Computed values

Task: estimate the DFT-r2SCAN result for Sn on Ga's site with added H near the interface of amorphous SiO2 on amorphous InGaZnO4 (2.6 Å into the amorphous InGaZnO4 from interface 1) (remark: one site in one model; not checked against measurements).
Answer: H dissociation energy to interstitial H 6.0 Å into a-InGaZnO4, EF at the VBM of a-InGaZnO4 -0.34 eV, Eb(H) referenced to H interstitial 6.0 Å inside a-InGaZnO4, bound > 0, EF = midgap of a-InGaZnO4 -0.34 eV and hydrogen binding energy with respect to interstitial H 6.0 Å into amorphous InGaZnO4 (positive = bound), Fermi level at the conduction-band minimum of amorphous InGaZnO4 -0.34 eV